Q: What does r2SCAN on HSE06 geometries give for v_Zn in ZnGaInO4 [P2/m] (Ga and Zn ordered in rows, charge -1, spin 1/2, about Cs symmetry, nucleus: Ga with 5 O at 1.85 to 2.18 Å, 4.46 Å from the atom with the most spin, mean of 2 alike) (remark: this charge is never the stable one)?
A: The C_Q(⁶⁹Ga) is 13.7 MHz and the site spin magnetisation (Voronoi-cell integration) is 0.000 electrons.

Task: estimate the optB88-vdW on rev-vdW-DF2 geometries result for an ordered monolayer of the thiol C12H26S (R-SH → RS* + H*, R = dodecyl, H* on a surface anion) on bare rutile TiO2(110) (5.23 molecules per nm², 2 per cell) (remark: not checked against measurements; sensitive to the slab's thickness; not every molecule is bonded to the surface; protons moved, so the layer isn't quite the equation's product).
Answer: average reaction energy per adsorbate (uncoated surface and gas as reference, negative = favourable) -2.03 eV

Q: What does r2SCAN+rVV10 give for a Cl atom (bonded to Zr; accepting 2 H bonds from O) of intact adsorbed ZrCl4 on amorphous HfO2 surface with OH at an areal density of 6.7 nm⁻² (coverage 0.84 per nm²) (remark: one small patch, and a learned potential made the glass; a bond of the surface opens)?
A: The internuclear distance of the chlorine-zirconium bond is 2.50 angstrom, the shortest HB length r_HB (H to acceptor, accepted from O–H) is 2.07 angstrom and the vertical position with respect to the top non-H surface atom prior to adsorption is 0.7 angstrom.

Q: What does ωB97M(2)//PBE0-D3(BJ) give for the gas-phase reaction SiH4 + NH3 → SiH3(NH2) + H2 (remark: not checked against measurements; the barrier from the reactants' complex may be much higher)?
A: The enthalpy of activation, ΔH‡, at T = 298 K for a single step, with separated reactants as the zero of enthalpy is 179.0 kJ mol⁻¹.

Q: What does r2SCAN+rVV10 give for BaTiO3 perovskite ((001) film at 0% biaxial strain, space group R3m, pseudocubic axes a ≤ b) (remark: not checked against measurements)?
A: The cell length a is 4.006 angstrom, the lattice parameter b is 4.006 angstrom, the c is 4.006 angstrom, the volume per formula unit is 64.28 Å3, the average M–X–M angle between connected octahedra is 172.2 ° and the max. cell-angle deviation from 90° is 0.2 °.

Task: estimate the a mean-field microkinetic model on RPBE//rev-vdW-DF2 (worse than guessing on published processes) result for ABC-type thermal ALD of Mo on Mo(110) (A = MoF6, B = NH3, C = H2) (doses: 10 Pa for 2 s then 100 Pa for 10 s then 100 Pa for 10 s, with 5 s purges) (remark: this model missed its lab check; self-limited growth).
Answer: net number of Mo atoms deposited per unit area per cycle at 300 °C 1.5 atoms/nm² and net number of Mo atoms deposited per unit area per cycle at 400 °C 0.48 atoms/nm²

Q: What does transition-state theory on r2SCAN+rVV10 give for bis(ethylcyclopentadienyl)ruthenium adsorbed on a full inhibitor layer of 1,3-diisopropylimidazol-2-ylidene (bound by IiPr + H* → C9H17N2*; 0.7 per nm²) on methyl-terminated amorphous SiO2 with residual OH (2.8 Si-CH3 and 1.4 OH per nm²), a model of SiOCH (1.45 nm² cell) (remark: not checked against measurements; one patch of a glass that a learned potential made; the slab may have a lower form; with estimated vibrations)?
A: The Arrhenius activation energy of molecular desorption at 250 °C is 0.74 eV, the log10 of the prefactor of molecular desorption in s⁻¹ at 250 °C is 18.2, the log10 of the rate coefficient for molecular desorption in s⁻¹ at 150 °C is 9.4, the log10 of the rate coefficient for molecular desorption in s⁻¹ at 250 °C is 11.1 and the log10 of the rate coefficient for molecular desorption in s⁻¹ at 350 °C is 12.2.

Task: estimate the transition-state theory on HSE06-D3(BJ)//r2SCAN+rVV10 result for the etch step (*N)2(*NH)Si(SH) + HF(g) → (*N)2(*NH)SiF + H2S(g) (HF replacing SH) on β-Si3N4(0001) surface with 6.0 NH2 groups and 6.0 NH groups per nm² (1.50 nm² cell) (remark: r2SCAN+rVV10 missed its lab check on barriers).
Answer: decadic logarithm of the barrier-crossing frequency per vacant site in s⁻¹ from the gas at 1 Torr and 25 °C -23.5, decadic logarithm of the barrier-crossing frequency per vacant site in s⁻¹ from the gas at 1 Torr and 250 °C -12.3, decadic logarithm of the barrier-crossing frequency per vacant site in s⁻¹ from the gas at 1 Torr and 600 °C -6.3, common logarithm of the rate coefficient in s⁻¹ for crossing the barrier from the adsorbed state at 25 °C -20.9, common logarithm of the rate coefficient in s⁻¹ for crossing the barrier from the adsorbed state at 250 °C -6.7 and common logarithm of the rate coefficient in s⁻¹ for crossing the barrier from the adsorbed state at 600 °C 0.8

Task: estimate the r²SCAN result for a free-standing (110) slab, 2.29 nm thick, of Rh [Fm-3m] (17 atomic layers) (remark: this method missed its lab check on elements' work functions; magnetic here, unlike the bulk, perhaps spuriously).
Answer: workfunction ϕ 4.51 eV

Task: estimate the ωB97M-V/SMD//B3LYP-D4 result for the aqueous cleavage of the Si-N bond of Si(SiH3)(NH2)2-NHSiH3 (a cluster model of silicon-rich nitride) by HF2⁻ (3 further explicit waters, etchant at 1 mol/L, associative path) (remark: this method missed its lab check; probably overstates the barrier, as another protonated group would leave first; ωB97M-V's Si-N barriers are far below those from measured etch rates).
Answer: Gibbs free energy barrier at 25 °C (largest rise from the reactants or any preceding minimum) 67.8 kJ mol⁻¹, log₁₀(k_TST/s⁻¹) per bond (25 °C, [etchant] = 1 M) 0.9 and common logarithm of the per-bond second-order rate constant k_2 in L mol⁻¹ s⁻¹ (Eyring theory, 25 °C, infinite dilution) 6.9

Task: estimate the transition-state theory on optB88-vdW//r2SCAN+rVV10 result for the reaction [C5H7O2]* + HfCp2Cl2 → Cl* + [C5H7O2]Hf(C5H5)2Cl* (HfCp2Cl2 = dichlorobis(cyclopentadienyl)hafnium) at a full inhibitor layer of acetylacetone (enol) (bound by Hacac → C5H7O2* + ½ H2; 2.5 per nm²), less one molecule per cell, on Ru(0001) (clean surface) (1.57 nm² cell, gas at 10 Pa) (remark: not checked against measurements; with estimated vibrations).
Answer: log k (base 10, k in s⁻¹) for the surface reaction from the adsorbed state at 250 °C 6.5

Q: What does rev-vdW-DF2 give for the band of the Si-Si stretch of SiH2 bonded to two Si (mixed with the motion of the slab's own bonds; Si-Si stretch of SiH2 bonded to Si; one mode per cell) at the reacting site after the step Si2H6(g) → Si2H5* + H* (at the two atoms of one dimer (bare Si and bare Si)) on bare Si(001)-2×1 (2.4 nm² cell) (remark: the product may have lower forms)?
A: The d_avg of the bonds involved in the stretching mode is 2.352 angstrom.

Q: What does r²SCAN give for a single N-for-O substitution in an amorphous oxide with cation composition In:Ga:Zn = 1:3:2 (at an O site originally bonded to Ga at 1.84 Å, Ga at 1.85 Å, Zn at 1.99 Å) (remark: a learned potential made the glass; not checked against measurements, and a related check on crystals missed; a single hole may be bound too weakly; one site in one model)?
A: The effective correlation energy U is 0.46 eV.

Q: What does B3LYP-D4/C-PCM give for the second intermediate in the aqueous cleavage of the Ge-O bond of Ge(OH)3-OH by F⁻ (3 further explicit waters, etchant at 1 mol/L, associative path; at this point: adduct)?
A: The length of the Ge–O bond to the leaving group is 2.018 angstrom, the new-bond length d(Ge–F) is 1.856 angstrom and the angle θ between the newly formed bond and the bond to the leaving group (LG) is 173 °.

Q: What does r2SCAN+rVV10//rev-vdW-DF2 give for the reaction RuHCl(CO)3* → RuCl(CO)3* + H* on Al-terminated RuAl(100) (remark: this method puts whole depositions too far uphill)?
A: The energy of reaction with all species adsorbed separately is 0.00 eV.

Q: What does a collision-limit estimate on ωB97M-V//PBE0-D3(BJ) give for the gas-phase reaction ScCl3 → ScCl2 + Cl (remark: not checked against measurements)?
A: The log10 of the upper limit to the high-pressure-limit rate constant (s⁻¹) at 200 °C is -37.1, the log10 of the upper limit to the high-pressure-limit rate constant (s⁻¹) at 300 °C is -27.7 and the log10 of the upper limit to the high-pressure-limit rate constant (s⁻¹) at 400 °C is -21.0.

Task: estimate the r2SCAN on PBEsol geometries result for randomly placed P atoms on Al sites in Al [Fm-3m] (12.0 per 100 lattice sites).
Answer: approximate relative contribution of aluminum to the PDOS at E_F 81 % and approximate relative contribution of phosphorus to the PDOS at E_F 19 %

Task: estimate the ωB97M-V//PBE0-D3(BJ) result for the gas-phase reaction SiMe2Cl2 + NH3 → SiMeCl2(NH2) + CH4.
Answer: ΔrH(298 K) -58.2 kJ mol⁻¹, ΔG_r at 298 K and 1 bar -59 kJ mol⁻¹, ΔG_r at 500 K and 1 bar -60 kJ mol⁻¹ and ΔG_r at 700 K and 1 bar -60 kJ mol⁻¹

Task: estimate the ωB97M-V//ωB97X-D3(BJ) result for the gas-phase dissociation InMe(dmae)⁻ → InMe⁻ + dmae (dmae: 2-dimethylaminoethoxo) (remark: not checked against measurements).
Answer: E_diss at 0 K 3.60 eV

Task: estimate the rev-vdW-DF2 result for the reaction SiHI2* → SiHI* + I* on Si-terminated hexagonal MoSi2(10-11) (remark: this method missed its lab check; the surface itself rearranges; an adsorbate has partly split).
Answer: activation energy from the adsorbed reactant 0.18 eV

Task: estimate the DD-r2SCAN result for v_O in MgO [Fm-3m] (in its lowest form at each charge) (remark: the supercell may bias an open shell's anisotropy; not checked against measurements).
Answer: elastic dipole P at charge +1, Fermi level at the valence band maximum, with P_ij = P δ_ij (positive for expansion of the host) 2.7 eV

Q: What does HSE06 give for a missing nitrogen atom near the interface of Al0.25Ga0.75N coherently grown on GaN(0001) (1.0 Å into the Al0.25Ga0.75N from interface 1, the Ga face, (0001), of GaN against Al0.25Ga0.75N, at a site bonded to 4 Ga) (remark: one site in one model)?
A: The net magnetic moment (spin only) in charge state +2 is 1 μ_B, the d(Ga–Ga), shortest across the vacancy in the +2 charge state is 3.51 angstrom and the maximum Hirshfeld spin moment on a single atom (Ga), charge state +2 is 0.14 μ_B.

Task: estimate the PBE0-D3(BJ)//ωB97X-D3(BJ) result for the gas-phase dissociative ionization e⁻ + InMe2(vinyl) → InMe2 + C2H3⁺ + 2 e⁻ (remark: not checked against measurements).
Answer: thermochemical threshold E_th(0 K) 11.64 eV

Q: What does harmonic transition-state theory on rev-vdW-DF2 give for the reaction Al(N(CH3)2)* + H* → Al* + HN(CH3)2* on Al/Sc-terminated Al3Sc(111) (remark: this method missed its lab check on barriers; the saddle is only one stage's, and another may be higher; a lower path, on which other bonds change too, may exist; DFT didn't follow the whole path)?
A: The log10 of the forward rate coefficient in s⁻¹ per surface site at 200 °C, for unit coverages of the reactants is -2.4, the log10 of the forward rate coefficient in s⁻¹ per surface site at 300 °C, for unit coverages of the reactants is 0.2, the log10 of the forward rate coefficient in s⁻¹ per surface site at 400 °C, for unit coverages of the reactants is 2.1 and the log10 of the backward rate constant in site⁻¹ s⁻¹ at 300 °C and unit coverages is 3.0.

Q: What does PBEsol (partly with r2SCAN force constants) + T-matrix and Boltzmann transport give for Ta on Zn's site in wurtzite ZnO [P63mc] (charge +3, no free-carrier scattering, 1e20 defects/cm³) (remark: the same calculation in r2SCAN missed its lab check on dopants that give free carriers; the defect's scattering is probably a little low; the longest shear waves are probably too slow)?
A: The mode-averaged phonon-defect scattering rate at ν = 0.5 THz is 1.1 ns⁻¹ and the mode-averaged phonon-defect scattering rate at ν = 1 THz is 28 ns⁻¹.

Task: estimate the a collision-limit estimate on CCSD(T)//PBE0-D3(BJ) result for the gas-phase reaction GaH3(NCMe) → GaH3 + MeCN (NCMe: acetonitrile) (remark: not checked against measurements).
Answer: log10 of the upper limit to the high-pressure-limit rate constant (s⁻¹) at 200 °C 9.9, log10 of the upper limit to the high-pressure-limit rate constant (s⁻¹) at 300 °C 11.1 and log10 of the upper limit to the high-pressure-limit rate constant (s⁻¹) at 400 °C 11.8

Q: What does GGA-PBEsol give for wurtzite AlN with Y on 16.7% of the cation sites ((0001) film at -1% biaxial strain, one quasi-random Al40Y8N48 cell) (remark: not checked against measurements)?
A: The static dielectric constant in the c-plane, strain-clamped is 9.58 and the ε_zz (static, z ∥ c) at constant strain is 11.76.

Task: estimate the PBE0-D3(BJ)/SMD//B3LYP-D4 result for the rupture of the Si–N bond of Si(NH2)2(OH)-NHSiH3 (a model cluster for silicon nitride) by a water molecule with the aid of the F⁻ anion in aqueous solution (3 further explicit waters, etchant at 1 mol/L, associative path) (remark: this method missed its lab check; in ωB97M-V/SMD it lies below a neighboring minimum, so is no barrier from that side).
Answer: ΔG(separated reactants → H-transfer TS3) at 25 °C 47.8 kJ mol⁻¹ and relative Gibbs energy of TS4 (hydrogen transfer, 25 °C, separated reactants taken as zero) 47.4 kJ mol⁻¹

Task: estimate the r2SCAN-D4//ωB97X-D3(BJ) result for the gas-phase dissociation BH(OEt) → BH + OEt (remark: not checked against measurements; a structure keeps a stray imaginary mode).
Answer: bond dissociation energy at 0 K 5.37 eV

Q: What does r2SCAN+rVV10 give for a surface W atom (bonded to 10 W, and to O and Cl of the adsorbate; 0.1 Å above the adsorbate-free surface's top heavy atom) beside the adsorbed product of the step MoO2Cl* → MoO2* + Cl* (earlier: MoO2Cl2 dissociates at its bond to Cl) on bare W(110) slab (coverage 0.88 per nm²) (remark: the product may have lower forms)?
A: The shortest W–W bond length is 2.64 angstrom, the d_max(W–W) is 3.25 angstrom, the d(W–O_ads) is 2.19 angstrom and the d(W–Cl_ads) is 2.52 angstrom.

Q: What does HSE06 on r2SCAN geometries give for an O atom (bonded to 3 In; 3.28 Å from the defect) at interstitial H (charge +1; as a hydroxyl; nearest metals In at 2.3 Å, In at 2.6 Å, In at 2.7 Å, In at 2.7 Å and Ga at 3.0 Å) in amorphous oxide with a metal composition of In:Ga:Zn = 2:2:1 (remark: such values missed their lab check; a learned potential made the glass; includes a lasting rearrangement of the glass)?
A: The ¹⁷O quadrupolar coupling constant C_Q is -3.90 MHz.

Task: estimate the transition-state theory on r2SCAN+rVV10 result for the reaction [C6H5S]* + Hf(NMe2)4 → NMe2* + [C6H5S]Hf(NMe2)3 (Hf(NMe2)4 = tetrakis(dimethylamido)hafnium) at a full inhibitor layer of benzenethiol (bound by PhSH → C6H5S* + ½ H2; 5.4 per nm²) on Cu(111) (clean surface) (1.48 nm² cell, gas at 10 Pa) (remark: not checked against measurements; a lower path may exist; an inhibitor lifts off the surface, over an unknown barrier; from a constrained structure, not a true saddle; with estimated vibrations).
Answer: activation energy of the reaction from the adsorbed state, from the local Arrhenius slope at 250 °C 10.52 eV, log₁₀ of the Arrhenius prefactor for the surface reaction starting from the adsorbed state, in s⁻¹, at 250 °C 9.9, log k (base 10, k in s⁻¹) for the surface reaction from the adsorbed state at 250 °C -91.5 and log10 of the reactive sticking probability at 250 °C -105.4